Ag2CdSiS2Se2 (space group C2), +1.6% uniaxial strain along [010], other dimensions held by PBEsol → conduction-band effective mass 0.12 m₀